At the a mean-field microkinetic model on RPBE//rev-vdW-DF2 (worse than guessing on published processes) level, the Ru(acac)2(CO)₂/CH₃CH₂OH thermal ALD process for Ru on Ru(0001) (doses: 10 Pa for 2 s then 100 Pa for 10 s, with 5 s purges, acac: acetylacetonate) (remark: this model missed its lab check; the model has no sink for the precursor's carbon, so any that stays limits growth; no growth of Ru; that may be false, as this functional puts deposition too far uphill) shows a net Ru growth per cycle (100 °C) of 0.00 atoms/nm², a net Ru growth per cycle (200 °C) of 0.00 atoms/nm², a net Ru growth per cycle (300 °C) of 0.00 atoms/nm² and a net Ru growth per cycle (400 °C) of 0.00 atoms/nm².

At the a mean-field microkinetic model on RPBE//rev-vdW-DF2 (worse than guessing on published processes) level, RuSi deposition on (110)-oriented, Ru/Si-terminated CsCl-type RuSi by thermal ALD with RuCl₄ dosed before SiH₃CH₃ (doses: 10 Pa for 2 s then 100 Pa for 10 s, with 5 s purges) (remark: this model missed its lab check; growth from the precursor alone may be false; saturation is unsure, as dense layers rebuild the surface; self-limited growth, off the film's composition, with solid C favoured) shows a net Ru growth per cycle (100 °C) of 1.2 atoms/nm², a net Si growth per cycle (100 °C) of 0.00 atoms/nm², a net Ru growth per cycle (200 °C) of 3.1 atoms/nm², a net Si growth per cycle (200 °C) of 0.010 atoms/nm², a net Ru growth per cycle (300 °C) of 3.3 atoms/nm² and a net Si growth per cycle (300 °C) of 0.95 atoms/nm².